crystal, space group, case, theory, remark, surface energy γ [J/m2]
Ag2HgGeTe4, I-4, (001) surface, r²SCAN+rVV10, may be polar, 0.4
(001) ordered KHf0.75Ti2.25N4 surface, No. 1, -, r²SCAN, -, 0.4